Crystal	Symmetry	System	Method	Remark	Result
2H-stacked MoTe2 (P63/mmc) in which tantalum substitutes for 4.17% of the molybdenum atoms (impurity density 5.4×10²⁰ cm⁻³)	-	bulk layered crystal, periodic array of neutral dopants, at the undoped r2SCAN+rVV10 lattice, no spin-orbit coupling	TASK on r2SCAN+rVV10 geometries	not checked against measurements	energy of the K conduction-band valley above the conduction-band minimum (undoped host) 0.027 eV; doping-induced change in the energy of the K electron valley above the conduction band edge 0.018 eV; undoped-host depth of the valence-band extremum at K below the valence-band edge 0.038 eV; variation with doping of the valence-band valley depth at K below the VB maximum -0.034 eV
isolated Au adatom on monolayer MoS2 under 1.5% biaxial tensile strain	-	-	rev-vdW-DF2	the same calculation in r2SCAN+rVV10 missed its lab check on barriers	minimum activation energy for surface diffusion by hopping 0.045 eV
Si(CH3)3(OC(CH3)(CHC(CH3)(O))) adsorbed on Pt(111)	-	-	RPBE//rev-vdW-DF2	the same calculation in rev-vdW-DF2 missed its lab check	energy of adsorption (negative = exothermic) 0.43 eV; formation energy relative to CH4(g), H2O(g), SiH4(g) and H2(g) 7.50 eV
bare tetragonal SrTiO3(001), SrO-ended	-	ordered monolayer of the alcohol C18H38O (R-OH → RO* + H*, R = octadecyl, H* on a surface anion), 4.95 molecules per nm², 3 per cell	BEEF-vdW on rev-vdW-DF2 geometries	this kind of calculation missed its lab check; such changes were mostly too negative	change in work function after coating, taken as the vacuum-level step with band bending neglected 1.93 eV
a free-standing (10-10) film of 4 cation layers cut from hexagonal (P-3m1) La2O3	-	indexed on a 3.9 × 3.9 × 6.1 Å cell, 2×1 cell, with 5 H2O taken up on each face per 48 Å² cell	r2SCAN+rVV10	not checked against measurements	relative change in interlayer spacing from the bulk value for cation layers 1 and 2 (layer 1 at the surface, mean of the two faces) 2.6 %; relative change in interlayer spacing from the bulk value for cation layers 2 and 3 (layer 1 at the surface, mean of the two faces) 0.3 %
pristine In0.5Ga0.5As (110) facet	-	reacted Cl2 (split into Cl (on In) and Cl (on As)), coverage 0.69 per nm²	r2SCAN on r2SCAN+rVV10 geometries	the alloy is an ordered stand-in; other products may be lower	E_vac(with adsorbate) − E_vac(without adsorbate) 0.49 eV
wurtzite-structured Al0.86B0.14N(0001) thin film with nitrogen-terminated WN(0001) top and bottom electrodes shorted together	-	8 cation planes thick, ordered alloy with zigzag chains of the rarer cation, NiAs-type WN strained to fit the film, abrupt single-domain model	RPBE on r2SCAN+rVV10 geometries	the same calculation in r2SCAN+rVV10 missed its lab check; the electrode is strained by up to 5.5%; an electrode reconstructed; includes any change in the interface's bonding	change in electron Schottky barrier height on polarization reversal (P away from minus toward the electrode) -0.45 eV
MoH2(EtCp)2 adsorbed on Mo(110) precovered with 9.1 O per nm²	-	1.75 nm² cell	rev-vdW-DF2	an adsorbate's ring lies on the surface, and has nearly left its metal	minimum Mo-Mo bond length between adsorbate and surface 2.54 Å; shortest interfacial C–Mo bond, adsorbate C to surface Mo 2.12 Å; shortest interfacial H–Mo bond, adsorbate H to surface Mo 1.89 Å; r_max(C–C), adsorbate-internal bonds 1.54 Å; maximum Mo-C bond length within the adsorbate 2.47 Å; maximum Mo-H bond length within the adsorbate 2.16 Å
alpha-Al2O3	No. 167	copper interstitial paired with a calcium substitutional on aluminum, charge -1, spin 1/2, about C3 symmetry, nucleus: Cu with 6 O at 2.10 to 2.24 Å and 1 Al at 2.14 Å, part of the defect, 2.14 Å from the atom with the most spin	PBEsol on HSE06 geometries	transition-metal guests' couplings missed their lab check; this charge is never the stable one; the orbital term is left out, and may be large	⁶³Cu anisotropic hyperfine constant b (A∥ = a + 2b) 55.7 MHz
a 6-atom Mn cluster on monolayer MoTe2	-	unreacted with the surface	HSE06+D3(BJ)//r2SCAN+rVV10	the same calculation in r2SCAN+rVV10 missed its lab check; rests on an intact structure that is metastable against reacting with the surface; its magnetic state differs between methods	heaped or upright form energy, taken relative to the flat-lying form 0.59 eV
zinc blende Si0.5Ge0.5	-	oxygen interstitial paired with an antimony substitutional on silicon, an ordered alloy, charge -1, Cs symmetry, local vibrational mode: the 5th highest of 8, mostly of atoms other than the defect's O	DFT (r2SCAN)	-	fraction of the mode's kinetic energy on a Si atom 1.75 Å from the defect's O atom (larger fraction of 2 such atoms) 0.28; lesser of the fractional contributions to the mode kinetic energy from the 2 Si neighbours 1.75 Å away from the O of the defect 0.27; fractional contribution to the mode kinetic energy from a Si atom in the neighbourhood of the defect 0.05
O vacancy with 2 added F atoms near the amorphous La2O3/amorphous HfO2 interface	-	0.5 Å into the amorphous HfO2 from interface 1	DFT (r2SCAN)	one site in one model; a metastable level in HSE06; includes a wider rearrangement of the stack; involves a charge at which the stack's own anions bond to each other; its depth differs with its charge; the same calculation in HSE06 missed its lab check	(+2/+1) charge transition level above the a-La2O3 VBM 1.22 eV
SH/H-terminated Ge(100)-(2×1) (one of each per dimer, all SH on the same side of the dimer row)	-	band of the bend of SH bonded to Ge (the lower in wavenumber of 2 such; one mode per cell) at the reacting site before the step S-H* + SiMe3(NMe2) → S-SiMe3* + HNMe2, 1.3 nm² cell	DFT-PBEsol	not checked against measurements	per-cell infrared absorption intensity for light polarized normal to the surface 0.0 km/mol
diffusion of the Co self-interstitial along the coincidence interface of Si-terminated CoSi2(111) with N-terminated WC-type TaN(0001)	-	matched at 7:12 surface cells, rotated by 10.9°, TaN strained by -2.2% and -2.2%	DFT-PBEsol	the same calculation in r2SCAN missed its lab check; an idealized interface; not relaxed in its magnetic state; a lower structure may exist; the clean interface may be only metastable	ΔE_seg (reference: same defect in bulk CoSi2, negative = segregation favored) -0.12 eV
bare Al(111)	-	O atom (in C4H10AlO; bonded to C and Al, and to Al of the surface) of the adsorbed product of the step AlMe2(OiPr) → AlMe(OiPr)* + Me*, coverage 0.91 per nm²	RPBE ΔSCF on r2SCAN+rVV10 geometries	not checked against measurements; the product may have lower forms	core-level O 1s binding-energy shift (relative to O bonded to C and Al in gaseous AlMe2(OiPr), after adding the adsorbate-free surface's work function) -0.56 eV
4H-SiC(0001) with one Si–OH bond at every outermost Si atom	-	band of the O-H stretch of hydrogen-bonded OH bonded to Si (the 3rd highest in wavenumber of 3 such; one mode per cell) at the reacting site after the step O-H* + Hf(NMe2)4 → O-Hf(NMe2)3* + HNMe2, 1.0 nm² cell	r2SCAN+rVV10	an idealized termination; the product may have lower forms	average length of the stretching bonds 1.038 Å; axial component of the bond's Cartesian interatomic force constant 21.0 eV/Å²; length of the H···N hydrogen bond 1.62 Å
hydrogenated amorphous silicon (a-Si:H) containing 10% hydrogen (H12Si108 supercell)	-	reaction Si-H + NH3 → Si-NH2 + H2 of one molecule with one Si-H bond, at one 1.51 Å bond picked for a low product, with the attacked Si bonded to 1 H and 3 Si, and the leaving H to 1 Si	r2SCAN on r2SCAN+rVV10 geometries	not checked against measurements; a learned potential made the glass; some cells of the glass have a lower form	initial-state energy (molecule next to the bond) referenced to the free gas and the bare glass 0.21 eV
amorphous phase of GeO2	-	reaction Ge-O + NH3 → Ge-NH2 + H-O of one molecule with one Ge-O bond, at one 1.76 Å bond picked for a low product, with the attacked Ge bonded to 4 O, and the leaving O to 2 Ge at an angle of 142° to the bond	r2SCAN+rVV10	a learned potential made the glass	zero-point shift in the energy of the molecular precursor state at the bond (free gas and empty glass as reference) 0.14 eV; ZPE(TS) − ZPE(free gas) − ZPE(empty glass) 0.08 eV; ZPE(products) − ZPE(free reactant molecule) − ZPE(empty glass) 0.10 eV
Si–Si bond-breaking reaction between OH⁻ and SiF3-Si(SiH3)2GeH3, a cluster model for SiGe, in water	-	3 further explicit waters, etchant at 1 mol/L, associative path	LC-ωPBE-D3(BJ)/SMD//B3LYP-D4	this method missed its lab check; no saddle was found, so a constrained structure stands in for it	ΔG at 25 °C from the separated reactants to the first transition state (Si–O bond formation with hydrogen transfer) 41.6 kJ/mol
In2O3 (Ia-3) with Br on 4.17% of the O sites (1.9×10²¹ cm⁻³)	-	periodic array of neutral dopants, at the undoped r2SCAN lattice, no spin-orbit coupling	HSE06 on r2SCAN geometries	not checked against measurements	calculated average energy of the dopant-induced band in the gap above E_v 0.14 eV; calculated low-energy edge of the impurity band in the forbidden gap, measured from the VB top 0.11 eV; calculated upper edge of the in-gap impurity band relative to the VBM 0.18 eV; occupied fraction of the impurity-derived gap states 100 %; Br-projected weight of the in-gap impurity band 16 %; combined contribution of the sites adjacent to the Br dopant to the in-gap defect band 3 %
substitutional Pd at a lattice site 0.8 Å below the stepped Ru(10-15) surface	-	-	r2SCAN+rVV10 on rescaled rev-vdW-DF2 geometries	the same calculation in rev-vdW-DF2 missed its lab check on pure metals	substitution energy of Pd for Ru relative to bulk Pd and bulk Ru -0.08 eV; segregation energy ΔE_seg referenced to a like site 3.9 Å beneath the surface (negative values favour this site) -0.60 eV
amorphous oxide of Ga and Zn in the atomic ratio 1:1	-	Ga atom (bonded to 4 O; 3.84 Å from the defect) at an O vacancy (charge +2; the missing O was bonded to 2 Ga and 1 Zn; nearest metals Zn at 2.5 Å, Ga at 2.9 Å, Ga at 2.9 Å, Zn at 2.9 Å and Ga at 3.1 Å)	LAK on r2SCAN geometries	such values missed their lab check; a learned potential made the glass; includes a lasting rearrangement of the glass	C_Q (e²qQ/h) of ⁷¹Ga -18.2 MHz
gas-phase reaction Si(CH3)2(N(CH3)2)2 + Si(NH2)(OSiH3)3 → Si(CH3)2(NH2)(N(CH3)2) + Si(OSiH3)3(N(CH3)2)	-	second reactant: a molecular model of an amino group on oxide; surface modeled: silicon oxynitride	ωB97X-D3(BJ)	-	ΔS‡ at 298 K and 1 bar, singlet, vs. separated reactants -286.2 J/(mol K); zero-point contribution to the transition-state enthalpy relative to the separated reactants, singlet path 20.8 kJ/mol
OH-terminated α-cristobalite SiO2(101) with 4.9 OH nm⁻² as single silanols	-	reaction Si-O-H* + AlMe3 → Si-O-AlMe2* + CH4 (next cycle's ligand exchange; following O-H* + SiCl4 → O-SiCl3* + HCl and then O-SiCl3* + H2O → O-SiCl2(OH)* + HCl and then O-SiCl2(OH)* + H2O → O-SiCl(OH)2* + HCl and then O-SiCl(OH)2* + H2O → O-Si(OH)3* + HCl; the grafted Si is bonded to one O of the surface), 1.63 nm² cell	RPBE//r2SCAN+rVV10	not checked against measurements	reactant adsorption energy (negative if bound) -0.30 eV; reaction energy from separated reactants to separated products -1.26 eV; reaction energy ΔE at the best site sampled, with reactants and products at infinite separation -1.93 eV; energy of the adsorbed products relative to the separated reactants, prior to desorption -1.42 eV; desorption energy E_des of the gaseous product 0.16 eV
Ta diffusion along the Σ9 (221)[1-10] symmetric tilt grain boundary in fcc Rh	-	-	RPBE	the same calculation in r2SCAN missed its lab check	activation energy for diffusion along [1-10] (including any defect formation energy) 2.45 eV; activation energy for diffusion along [11-4] (including any defect formation energy) 2.48 eV; activation energy in the easiest direction minus the bulk value -1.00 eV; E_a,gb(min) − E_a,bulk + ΔE_seg -1.19 eV
amorphous 4:1:1 indium-gallium-zinc oxide	-	O atom (neighbours In at 2.02 Å (which has 5 O), In at 2.13 Å (5 O), In at 2.15 Å (5 O); 3.08 Å from the defect) at interstitial H (charge -1; as H on metal; nearest metals Zn at 1.8 Å, In at 1.8 Å, Zn at 3.2 Å, Ga at 3.4 Å and Ga at 3.7 Å)	HSE06 ΔSCF on r2SCAN geometries	not checked against measurements; a learned potential made the glass; usually not the lowest form at this charge; includes a lasting rearrangement of the glass; without the cell's charged background, about 0.2 eV higher per unit of positive charge	core-electron binding energy shift ΔCEBE of O 1s from the O mean in the defect-free film -0.58 eV
hydroxylated monoclinic HfO2(-111), with 2.3 terminal OH and 2.3 bridging OH per nm²	-	surface O atom (bonded to Hf, and to Hf of the adsorbate; accepting an H bond from O; level with the adsorbate-free surface's top heavy atom) beside the adsorbed product of the step O-Hf(NMe2)3* + O → O-Hf(NMe2)2(NMeCH2)* + OH (earlier: Hf(NMe2)4 binds at O-H and loses NMe2 as HNMe2), coverage 0.76 per nm²	r2SCAN on r2SCAN+rVV10 geometries	the product may have lower forms	atoms-in-molecules (AIM) charge on O in the ground state -1.25 e; Q_Bader of O (final state, incl. core-hole charge) -0.75 e
monoclinic ZrO2	No. 14	tantalum substitutional on zirconium paired with an aluminum substitutional on zirconium, charge -1, spin 1/2, about C1 symmetry, nucleus: O with 1 Al at 2.08 Å, 2 Zr at 2.15 to 2.46 Å and 1 Ta at 2.23 Å, 2.23 Å from the atom with the most spin	PBEsol on HSE06 geometries	-	Fermi contact hyperfine coupling a_iso of ¹⁷O 0.37 MHz; anisotropic ¹⁷O hyperfine coupling constant b (A∥ = a + 2b) -3.33 MHz; ¹⁷O quadrupolar coupling constant C_Q 1.71 MHz; integrated spin magnetization in the atom's Voronoi volume 0.029 electrons
gas-phase oxidative addition Rh(EtCp)(CO) + HI → RhH(EtCp)I(CO)	-	-	collision theory for hard spheres 5 Å across	not checked against measurements; no saddle was found, and the real rate may be far lower; may be far slower at low pressure	common logarithm of an upper bound on the second-order rate coefficient in cm³ molecule⁻¹ s⁻¹ at 100 °C in the infinite-pressure limit -9.6; common logarithm of an upper bound on the second-order rate coefficient in cm³ molecule⁻¹ s⁻¹ at 200 °C in the infinite-pressure limit -9.6; common logarithm of an upper bound on the second-order rate coefficient in cm³ molecule⁻¹ s⁻¹ at 300 °C in the infinite-pressure limit -9.5; common logarithm of an upper bound on the second-order rate coefficient in cm³ molecule⁻¹ s⁻¹ at 400 °C in the infinite-pressure limit -9.5
bilayer of GaSe-type GaInS2 (S-Ga-In-S from the bottom) on GaSe-type GaInS2 (S-In-Ga-S from the bottom) in AbbA CbbC stacking	-	sites lettered from the bottom, anions in capitals	rev-vdW-DF2	not checked against measurements	total energy relative to AbbA BaaB stacking -4.91 meV per unit cell; interlayer separation measured between the facing planes of atoms 3.010 Å; interlayer C-mode frequency (rigid-layer approximation) 17.0 cm⁻¹; interlayer breathing mode frequency in the rigid-layer approximation 26.6 cm⁻¹
SnSSe (Se-Sn-S from the bottom) on HfSe2 bilayer sliding from AbC AcB to AbC BaC stacking	-	sites lettered from the bottom, anions in capitals, strained to a common lattice	r2SCAN+rVV10	not checked against measurements	lattice const. 3.742 Å; HfSe2 layer biaxial strain -0.16 %; in-plane biaxial strain of the SnSSe (Se-Sn-S, bottom to top) layer 0.16 %; magnitude of the electrostatic potential step across a lone SnSSe layer on this lattice 0.302 V; change in the potential step ΔV = V(vacuum above) − V(vacuum below) -86.1 mV; magnitude of ΔP_2D/2 on switching (out-of-plane dipole per unit area) 0.381 pC/m
S_O defect near the amorphous Al2O3/1L MoS2 interface	-	6.6 Å into the amorphous Al2O3 from interface 1, at a site bonded to 3 Al	HSE06+D3(BJ)	one site in one model; shallow levels aren't counted; includes a wider rearrangement of the stack	energetically favoured charge state with the Fermi level at the valence-band maximum of single-layer MoS2 2 e; energetically favored charge state for a Fermi energy at the bottom of the conduction band of single-layer MoS2 0.00 e